{"formula": "Cu3ZnAl2", "sg": "Imma", "case": "(001) surface, 18.8 Å film", "xc": "r2SCAN+rVV10", "calculated E_gap [eV]": 0.00}
{"formula": "V2TiMoS8", "sg": "#25", "case": "lead on the vanadium site (site 2 of 2), 1/4 substitution", "xc": "r2SCAN+D3(BJ)", "ΔE_sub [eV]": 5.60}
{"formula": "B13C2", "sg": "#166", "case": "indium on the boron site (next to 2 C), 1/26 substitution", "xc": "WC", "D(E) averaged from about 0.4 eV below to about 0.4 eV above EF [states/eV per atom]": 0.122}
{"formula": "AlB3P2As2", "sg": "#156", "case": "(11-20) surface, film thickness 6.7 Å", "xc": "r²SCAN", "ionization energy [eV]": 5.35}
{"formula": "β-manganese dioxide", "case": "neutral vacant manganese site, calculated in a cell of 24 atoms", "xc": "GGA-PBEsol", "D(E) averaged from about 0.4 eV below to about 0.4 eV above EF [states/eV per atom]": 0.475, "spin polarisation of the electronic states near the Fermi level [%]": -15.33, "net μ_spin per cell [Bohr magnetons]": 3.495, "maximum atom-resolved spin moment [Bohr magnetons]": 1.978}
{"formula": "LaPt2PdSi2", "sg": "#12", "case": "gold on the platinum site, 1/8 substitution", "xc": "optB88-vdW", "remark": "doubtful: it includes the strain energy of another functional's geometry", "ΔE_sub [eV]": 1.31}
{"formula": "CoCuAl", "sg": "#216", "case": "lithium on the copper site, 1/16 substitution", "xc": "GGA-PBEsol", "D(E) averaged from about 0.4 eV below to about 0.4 eV above EF [states/eV per atom]": 1.079, "spin polarisation of the electronic states near the Fermi level [%]": -16.34, "net μ_spin per cell [Bohr magnetons]": 2.967, "maximum atom-resolved spin moment [Bohr magnetons]": 0.298}
{"formula": "BiSF", "sg": "P63mc", "xc": "r²SCAN", "calculated E_gap [eV]": 1.96}
{"formula": "Pb2VO2F5", "sg": "P-1", "xc": "HSE", "calculated largest spacing between adjacent energy levels near the Fermi level [eV]": 4.166, "calculated energy separation between the highest filled and lowest empty states [eV]": 4.166}
{"formula": "Zr4Zn2In5", "sg": "#10", "xc": "r²SCAN", "bulk modulus B0 [GPa]": 98}
{"formula": "lithium hexafluorostannate", "sg": "#150", "xc": "GGA-PBEsol", "electron effective mass m* [m_0]": 0.78}
{"formula": "B1 lead(II) telluride", "case": "titanium on the lead site, 1/16 substitution", "xc": "LDA", "remark": "doubtful: the moment doesn't fit the electron count, so bands are partly filled on this k-mesh", "net μ_spin per cell [Bohr magnetons]": 1.513, "maximum atom-resolved spin moment [Bohr magnetons]": 1.481}
{"formula": "BaCu2O3", "sg": "#65", "case": "neutral vacant oxygen site (3-fold site), calculated in a cell of 36 atoms", "xc": "r²SCAN", "D(E) averaged from about 0.4 eV below to about 0.4 eV above EF [states/eV per atom]": 0.265}
{"formula": "FeCo2PtNi4", "sg": "P4mm", "case": "neutral Ni-on-Co antisite, 32-atom cell, from the pure elements", "xc": "GGA-PBEsol", "formation energy [eV]": -0.03}
{"formula": "Ta4VMn5", "sg": "#123", "xc": "PET-OMat-S (machine-learned potential)", "single-crystal elastic constant C44 [GPa]": 78.51, "VRH Poisson's ratio": 0.302, "longitudinal wave velocity of the polycrystalline aggregate [km/s]": 5.386, "transverse wave speed cT in a polycrystalline solid [km/s]": 2.866, "elastic Debye temperature θD [K]": 396.5}
{"formula": "Ca3Mg2Zn2", "case": "film, in (100) orientation,, thickness t ≈ 11 Å (ordered-cell indices), In substitution at the outermost Mg sites", "xc": "HISS", "D(E) averaged from about 0.2 eV below to about 0.2 eV above EF [states/eV per atom]": 0.654}
{"formula": "Ir2ZnAl", "sg": "#123", "case": "neutral antisite aluminum on the zinc sublattice, calculated in a cell of 32 atoms", "xc": "TM", "D(E) averaged from about 0.4 eV below to about 0.4 eV above EF [states/eV per atom]": 0.253}
{"formula": "Ta2W", "case": "film, in (110) orientation,, approx. thickness: 9 Å, orientation: {611} (parent cubic basis)", "xc": "HSE", "work function Φ [eV]": 3.68}
{"formula": "WPd7Pt", "sg": "#44", "xc": "r²SCAN", "average volume per atom [Å³ per atom]": 15.0}
{"formula": "TiNbW2N4", "sg": "Amm2", "case": "neutral N interstitial, 24-atom cell, from the pure elements", "xc": "MS-PBEl", "remark": "doubtful: it includes the strain energy of another functional's geometry", "formation energy [eV]": 4.66}
{"formula": "pyrite-type iridium dioxide", "case": "hydrogen on the oxygen site, 12.5% H doping", "xc": "WC", "D(E) averaged from about 0.4 eV below to about 0.4 eV above EF [states/eV per atom]": 0.519}
{"formula": "Sn4PtS3Se7", "sg": "Cm", "case": "sheet, 1 layer", "xc": "rVV10", "remark": "doubtful", "electron affinity χ [eV]": 5.34}
{"formula": "silver aluminum oxide", "sg": "#122", "case": "(110) surface, film thickness 8.7 Å", "xc": "HSE", "electron affinity χ [eV]": 4.20}
{"formula": "Ag4In", "sg": "#166", "case": "(10-11) surface, film thickness 10.3 Å", "xc": "HSEsol", "remark": "doubtful: it includes the strain energy of another functional's geometry", "E_surf [J/m2]": 0.75}